Compound, Symmetry, Case, Functional, Remark, Result, experimental value
Ca2Zn12Al5, R-3m, -, r2SCAN, -, bulk modulus 77 GPa, -
Ag16PbMg7Ge8O32, I-4, -, r2SCAN, -, formation energy -1.42 eV/atom, -
InPd4Sb, No. 62, -, r2SCAN, -, volume 17.2 Å³/atom, -
Ni6Mg2B, No. 225, -, r²SCAN+rVV10, the magnetic order is undecided, net magnetic moment 0.06 μB/atom, -
Ni2ScGe, No. 225, "(111) facet, non-spin-polarized", r2SCAN, -, surface energy 1.49 J/m2, -
Pt8Si2P, No. 12, -, r2SCAN, -, formation energy -0.47 eV/atom, -
NbBa2F8, No. 62, -, HSE06, -, calculated band gap 3.43 eV, -
La3AgN, Pnma, (010) surface, r2SCAN, -, surface energy 0.79 J/m2, -
ZrB12 (zirconium dodecaboride), No. 225, -, PBEsol, -, density 3.67 g/cm³; energy above competing phases 21 meV/atom; states at Fermi level 0.10 per eV per atom, density = 3.6 g/cm³
Sn4Sc5, No. 62, -, r2SCAN, -, net magnetic moment 0.00 μB/atom, -
Hf2Zr8MnBi5, I422, -, r2SCAN, -, net magnetic moment 0.00 μB/atom, -
SnScTe3, No. 11, -, r²SCAN+rVV10, -, bulk modulus 30 GPa, -
Sn3Ag4Se8, No. 166, (10-14) facet, r²SCAN+rVV10, -, surface energy 0.44 J/m2, -
Co3Fe, No. 221, (221) facet, r2SCAN, -, surface energy 2.67 J/m2, -
Ga4Hf5, No. 62, -, r2SCAN, -, density 11.37 g/cm³; energy above competing phases 41 meV/atom; cohesive energy 5.32 eV/atom; states at Fermi level 0.76 per eV per atom, -
MnSb2O6 (manganese antimonate), No. 150, -, r²SCAN+U, -, density 6.13 g/cm³; energy above competing phases -39 meV/atom, -
In3Se2S2, No. 166, -, r2SCAN, -, bulk modulus 21 GPa, -
Ir3NiGe4, No. 6, "(011) facet, non-spin-polarized", r2SCAN, -, surface energy 1.45 J/m2, -
SrNiIn4, Pmma, (001) surface, r2SCAN, -, adsorption energy of whole NH3 in r2SCAN -0.77 eV, -
MgCd16Zn7Se16S8, Pm, -, HSEsol, -, formation energy -0.81 eV/atom, -
Ga2MgSiN4, No. 31, -, r2SCAN, -, hole self-trapping energy 0.13 eV; depth of the self-trapped hole's level 0.71 eV, -
RuNbB, No. 51, -, r2SCAN, -, density 9.32 g/cm³; energy above competing phases 9 meV/atom; cohesive energy 6.93 eV/atom; states at Fermi level 0.52 per eV per atom, -
IrNiPr2, No. 11, -, r2SCAN, -, volume 23.1 Å³/atom, -
Co2Fe, No. 123, -, r2SCAN, -, shear modulus 115 GPa; Young's modulus 289 GPa, -
Hg2CdSe2S, Cmc21, -, r2SCAN, -, formation energy -0.42 eV/atom, -
MoW2NbB4, No. 38, -, r2SCAN, -, net magnetic moment 0.00 μB/atom, -
GaFeMn4, No. 8, (11-2) facet, r2SCAN, -, surface energy 1.60 J/m2, -
Zn2CuGd, No. 62, -, r²SCAN+rVV10, -, volume 17.4 Å³/atom, -
MnVB3, No. 63, -, r2SCAN, -, largest atomic moment 2.71 μB; magnetisation 0.00 T; size of the spin polarisation at Fermi level 0.00 %; lead of parallel spins over the best other order -48.3 meV per magnetic atom, -
SnIn2MgAs4, No. 121, Si_As defect, "the study of a defect (r²SCAN+rVV10, against HSE06's band edges)", -, "defect's formation energy in mid-gap, under the growth that favours it 1.69 eV", -
Li2SiOS2, Cmc21, -, r2SCAN, -, shear modulus 19 GPa; Young's modulus 48 GPa, -
ZrSr2N2, No. 164, -, r²SCAN+rVV10, -, net magnetic moment 0.00 μB/atom, -